DFT results

At the B3LYP level, monoclinic MnIn₈Si₇O₂₈ in Cm, #8 shows a volume per atom of 12.4 Å3/atom. According to r²SCAN+rVV10, rhombohedral GaSn₆Te₈ in R3̄, #148 has a shear modulus of 10 GPa and a Young's modulus of 26 GPa. According to r²SCAN, A15 Ta₃Sb has a ΔEf of -0.16 eV per atom. At the HSE06 level, orthorhombic CuMg₂GaS₄ in Pmn2₁, #31 shows a calculated smallest direct gap of 3.04 eV. According to r²SCAN, orthorhombic BaNi₂Zn in Pmma, #51 has a bulk modulus B of 44 GPa. According to r²SCAN+rVV10, tetragonal AcZnGa₃ in I4mm, #107 has a ΔEf of -0.57 eV per atom. At the G0W0 with spin-orbit coupling level, monoclinic ScSb₃Te₆ in P2₁/m, #11 shows a calculated band gap Eg of 0.50 eV. At the r²SCAN (on a learned potential's structures, which DFT didn't relax again where its forces were small, with any size correction from that potential's own relaxations) level, ScHfSi2 in Amm2 (ion: Si, by: vacancy, directions: 1) shows a Si vacancy migration barrier along the lowest-energy path of 1.00 eV.